Computed values

Q: What does LDA give for the Al2Ir3Mo(110) surface (space group No. 123) (6.1 Å thick film)?
A: The work function is 5.14 eV.

Task: estimate the r2SCAN result for SnInZr (space group No. 63).
Answer: atomic volume 22.7 Å^3/atom

Q: What does r2SCAN give for the TaN(110) surface (space group No. 109) (9.2 Å thick film)?
A: The ionization potential (IP) is 3.13 eV.

Q: What does MS-PBEl give for Hf2Ge (space group No. 140) (remark: doubtful)?
A: The density of states N(E) averaged over approximately E_F ± 0.4 eV is 0.406 states/eV per atom.